DFT results

reaction Ru(acac)2(CO)2* → Ru(acac)2(CO)* + CO* on Ru(0001) precovered with 1.9 acac per nm², 1.59 nm² cell, acac: acetylacetonate / harmonic transition-state theory on RPBE//rev-vdW-DF2 (remark: the saddle has no imaginary mode on a rigid slab; any barrier to entering the layer is left out; may be too fast, as any rise to the separated fragments isn't counted) / log10 γ (reaction probability per gas-phase collision with the surface, no blocking by the layer, 300 °C) -32.9
TiSi2(111) surface reaction SiH4* → SiH3* + H* (C54 structure, Si-terminated slab, 7.3 at./nm² of preadsorbed Cl), cell cross-section 1.36 nm^2 / harmonic transition-state theory on RPBE//rev-vdW-DF2 (remark: the layer has a lower arrangement that the search missed; the surface itself rearranges; counts from the reactant's rearranged layer; the top may be too high, as its layer is in a higher form than the reactant's; may include a further rebuilding of the surface; any barrier to entering the layer is left out) / log10 γ (reaction probability per gas-phase collision with the surface, no blocking by the layer, 300 °C) -13.0
reaction Ir(acac)3* → Ir(CH3C(O)CC(CH3)O)(acac)2* + H* on Ir(111) precovered with 1.2 acac per nm², 1.61 nm² cell, acac: acetylacetonate / harmonic transition-state theory on RPBE//rev-vdW-DF2 (remark: any barrier to entering the layer is left out; may be too fast, as any rise to the separated fragments isn't counted) / log10 γ (reaction probability per gas-phase collision with the surface, no blocking by the layer, 300 °C) -36.9
reaction Cu(hfac)(vtms)* → Cu(vtms)* + hfac* on Al-terminated θ-CuAl2(001) precovered with 15.9 Al per nm², 1.83 nm² cell, hfac: hexafluoroacetylacetonate, vtms: vinyltrimethylsilane, SiC5H12 / harmonic transition-state theory on RPBE//rev-vdW-DF2 (remark: the saddle has no imaginary mode on a rigid slab; the surface itself rearranges; may be too fast, as any rise to the separated fragments isn't counted) / log10 of the reactive sticking probability at 300 °C -1.7
reaction Mo(PhEt)2* → Mo(cyclo[C(CHCH3)CHCHCHCHCH])(PhEt)* + H* on Mo(110) precovered with 4.6 O per nm², 1.75 nm² cell, PhEt: ethylbenzene / harmonic transition-state theory on RPBE//rev-vdW-DF2 (remark: any barrier to entering the layer is left out; may be too fast, as any rise to the separated fragments isn't counted) / log10 γ (reaction probability per gas-phase collision with the surface, no blocking by the layer, 300 °C) -12.9
AlH2(CH3)* → AlH2* + CH3* on Al/Ir-terminated IrAl(110) / harmonic transition-state theory on optB88-vdW//rev-vdW-DF2 (remark: the same calculation in rev-vdW-DF2 missed its lab check on barriers; the barrier may be far too high, as the path may not begin at the reactant's lowest pose) / log10 of the reactive sticking probability at 300 °C 0.0
surface reaction CH3OH_ads → CH3O_ads + H_ads on Rh(111) with 6.0 × 10¹⁴ cm⁻² of preadsorbed CO, cell cross-section 1.01 nm^2 / harmonic transition-state theory on optB88-vdW//rev-vdW-DF2 (remark: the same calculation in rev-vdW-DF2 missed its lab check on clean surfaces' barriers; any barrier to entering the layer is left out) / log10 γ (reaction probability per gas-phase collision with the surface, no blocking by the layer, 300 °C) -2.7
the reaction Ni(acac)2* → Ni(acac)* + acac* on Al/Ni-terminated NiAl(110) precovered with 2.4 CH3 per nm², 1.64 nm² cell, acac: acetylacetonate / harmonic transition-state theory on r2SCAN+rVV10//rev-vdW-DF2 (remark: the same calculation in rev-vdW-DF2 missed its lab check on clean surfaces' barriers; any barrier to entering the layer is left out; only an estimate, as no saddle converged; may be too fast, as any rise to the separated fragments isn't counted) / log10 γ (reaction probability per gas-phase collision with the surface, no blocking by the layer, 300 °C) 0.0
reaction Ir(acac)(CO)2* → Ir(acac)(CO)* + CO* on Si-terminated IrSi(011) (axes b < a < c) precovered with 6.4 Cl per nm², 1.57 nm² cell, acac: acetylacetonate / harmonic transition-state theory on RPBE//rev-vdW-DF2 (remark: the surface itself rearranges; the layer rearranges into a higher form than its reference, and a lower one may exist; may be too fast, as any rise to the separated fragments isn't counted) / log10 γ (reaction probability per gas-phase collision with the surface, no blocking by the layer, 300 °C) -25.4
decomposition CH3CH2CH2CH3* → CH3CH2CH2CH2* + H* over Al-terminated γ-TiAl(110) / harmonic transition-state theory on RPBE//rev-vdW-DF2 / log10 of the reactive sticking probability at 300 °C -19.5
dissociation of MoO2Cl2* into MoO2Cl* and Cl* on the Si-terminated (112) surface of tetragonal MoSi2 precovered with 8.1 Cl atoms/nm², cell cross-section 1.24 nm^2 / harmonic transition-state theory on optB88-vdW//rev-vdW-DF2 (remark: the same calculation in rev-vdW-DF2 missed its lab check on clean surfaces' barriers; the layer has a lower arrangement that the search missed; the surface itself rearranges; the layer rearranges into a higher form than its reference, and a lower one may exist; may include a further rebuilding of the surface; no saddle was found on the path; may be too fast, as any rise to the separated fragments isn't counted) / log10 γ (reaction probability per gas-phase collision with the surface, no blocking by the layer, 300 °C) -0.4
reaction Ni(iPr-dad)2* → Ni(CH3CH(CH3)NCHCHNC(CH3)CH3)(iPr-dad)* + H* on Ni/Si-terminated NiSi(111) precovered with 13.0 Si per nm², 1.54 nm² cell, iPr-dad: 1,4-diisopropyl-1,4-diazabutadiene / harmonic transition-state theory on RPBE//rev-vdW-DF2 (remark: the search may have missed a lower arrangement of the layer) / log10 of the reactive sticking probability at 300 °C -19.8
Al(C2H5)3* dissociation to Al(C2H5)2* and C2H5* on Al-precovered, Al-terminated RuAl(100) (14.9 added atoms/nm²), cell cross-section 1.07 nm^2 / harmonic transition-state theory on RPBE//rev-vdW-DF2 (remark: the layer is metastable; no saddle, as the path falls straight to the products; may be too fast, as any rise to the separated fragments isn't counted) / log10 of the reactive sticking probability at 300 °C -4.8
the reaction H2* → 2 H* on Al/Sc-terminated Al3Sc(111) precovered with 13.8 N per nm², 1.16 nm² cell / harmonic transition-state theory on r2SCAN+rVV10//rev-vdW-DF2 (remark: the same calculation in rev-vdW-DF2 missed its lab check on clean surfaces' barriers; the surface itself rearranges; counts from the reactant's rearranged layer; the layer is metastable) / log10 γ (reaction probability per gas-phase collision with the surface, no blocking by the layer, 300 °C) -7.0